When La1 O6 Sc2 Y1 (Pmn2_1) is calculated with MACE-MPA-0 (machine-learned potential), the G_VRH is 77.72 GPa, the VRH-averaged elastic modulus E is 199.8 GPa, the VRH Poisson's ratio is 0.285, the longitudinal acoustic velocity (polycrystalline average) is 7.010 km s⁻¹, the polycrystalline shear wave velocity is 3.842 km s⁻¹ and the θ_D from elastic constants is 541.7 K. We ran PET-OMat-S (machine-learned potential) on Co1 Nb1 Ti2 (Cmmm) and found that its G_VRH is 39.70 GPa, its VRH-averaged elastic modulus E is 109.3 GPa, its VRH Poisson's ratio is 0.377, its longitudinal acoustic velocity (polycrystalline average) is 5.479 km s⁻¹, its polycrystalline shear wave velocity is 2.439 km s⁻¹ and its θ_D from elastic constants is 329.3 K. We ran r2SCAN on Ba1 Cd2 Cs2 S4 (C2/m) and found that its G_VRH is 12.99 GPa, its VRH-averaged elastic modulus E is 32.75 GPa, its VRH Poisson's ratio is 0.261, its longitudinal acoustic velocity (polycrystalline average) is 3.059 km s⁻¹, its polycrystalline shear wave velocity is 1.740 km s⁻¹ and its θ_D from elastic constants is 180.4 K. We ran PET-OMAD-S (machine-learned potential) on Ge1 Hf2 Si1 (P4/mmm) and found that its G_VRH is 53.45 GPa, its VRH-averaged elastic modulus E is 140.0 GPa, its mixing energy relative to HfSi and HfGe in the Fm-3m structure is 3.937 meV/atom, its VRH Poisson's ratio is 0.309, its longitudinal acoustic velocity (polycrystalline average) is 4.393 km s⁻¹ and its polycrystalline shear wave velocity is 2.307 km s⁻¹. When Sc8As4S3 (C2/m) is calculated with MACE-MPA-0 (machine-learned potential), the G_VRH is 53.22 GPa, the VRH-averaged elastic modulus E is 130.4 GPa and the VRH Poisson's ratio is 0.225. When Fe4 Hf5 Mn1 (P4/mmm) is calculated with MACE-MPA-0 (machine-learned potential), the G_VRH is 89.69 GPa, the VRH-averaged elastic modulus E is 224.5 GPa, the C11 is 290.8 GPa, the C12 is 81.67 GPa, the C13 is 80.08 GPa and the C33 is 289.7 GPa. We ran SevenNet-0 (machine-learned potential) on Bi2 Lu1 O8 Y1 (C2) and found that its G_VRH is 50.40 GPa, its VRH-averaged elastic modulus E is 131.7 GPa, its VRH Poisson's ratio is 0.306, its longitudinal acoustic velocity (polycrystalline average) is 4.657 km s⁻¹, its polycrystalline shear wave velocity is 2.460 km s⁻¹ and its θ_D from elastic constants is 344.2 K. We ran LDA on C1 In2 S1 (P-4m2) and found that its G_VRH is 37.88 GPa, its VRH-averaged elastic modulus E is 99.58 GPa, its C11 is 162.8 GPa, its C12 is 33.70 GPa, its C13 is 70.00 GPa and its C33 is 132.4 GPa. When Al4 Co3 (R3m) is calculated with MEAM (force field) (remark: doubtful: it relaxed to a cell whose proportions differ from the given one's by over 8%), the G_VRH is 50.58 GPa, the VRH-averaged elastic modulus E is 134.2 GPa, the C11 is 220.9 GPa, the C12 is 123.0 GPa, the C13 is 91.85 GPa and the C33 is 148.3 GPa. We ran r2SCAN on Bi1 Cd1 K1 (P4/nmm) (remark: doubtful: differences from other cells or methods may come from unequal k-meshes, smearings or other settings) and found that its G_VRH is 10.87 GPa, its VRH-averaged elastic modulus E is 27.99 GPa, its C11 is 44.68 GPa, its C12 is 12.75 GPa and its C44 is 7.75 GPa. We ran PET-OMat-S (machine-learned potential) on Ge1 Hf4 Ni1 (I422) and found that its G_VRH is 36.21 GPa, its VRH-averaged elastic modulus E is 98.54 GPa, its C11 is 168.9 GPa, its C12 is 107.1 GPa, its C13 is 96.81 GPa and its C33 is 134.4 GPa. We ran EAM (force field) on Fe3Ni4 (Immm) and found that its G_VRH is 114.0 GPa, its VRH-averaged elastic modulus E is 296.9 GPa, its VRH Poisson's ratio is 0.303, its longitudinal acoustic velocity (polycrystalline average) is 6.641 km s⁻¹, its polycrystalline shear wave velocity is 3.533 km s⁻¹ and its θ_D from elastic constants is 537.5 K. When Ag1 Cu2 Pd3 Ta2 (I4/mmm) is calculated with EAM (force field) (remark: doubtful: it relaxed to a cell whose proportions differ from the given one's by over 8%), the G_VRH is 24.21 GPa, the VRH-averaged elastic modulus E is 68.55 GPa, the maximum zone-centre vibrational frequency of the computational cell is 215.3 1/cm, the mixing energy relative to TaAg2Cu and TaPd2Cu in the P4/mmm structure is 10.59 meV/atom, the VRH Poisson's ratio is 0.415 and the longitudinal acoustic velocity (polycrystalline average) is 3.711 km s⁻¹. When FePtCo2Mn8 (Pm) is calculated with PET-OMat-S (machine-learned potential), the G_VRH is 87.64 GPa, the VRH-averaged elastic modulus E is 136.8 GPa, the maximum zone-centre vibrational frequency of the computational cell is 258.1 1/cm, the mixing energy relative to FeCoMn4 and PtCoMn4 in the P21/m structure is 11.60 meV/atom, the VRH Poisson's ratio is -0.220 and the longitudinal acoustic velocity (polycrystalline average) is 3.934 km s⁻¹. We ran PET-OMat-S (machine-learned potential) on Au2 Ca4 Ge1 (R-3m) and found that its G_VRH is 20.67 GPa, its VRH-averaged elastic modulus E is 52.65 GPa, its C11 is 67.02 GPa, its C12 is 27.96 GPa, its C13 is 24.50 GPa and its C33 is 61.77 GPa. When Ba2 Co1 Mn2 Ni1 P4 (C222) is calculated with MACE-MPA-0 (machine-learned potential), the G_VRH is 43.20 GPa, the VRH-averaged elastic modulus E is 108.6 GPa, the maximum zone-centre vibrational frequency of the computational cell is 330.0 1/cm, the mixing energy relative to BaMnCoP2 and BaMnNiP2 in the I-4m2 structure is 5.390 meV/atom, the VRH Poisson's ratio is 0.257 and the longitudinal acoustic velocity (polycrystalline average) is 4.842 km s⁻¹.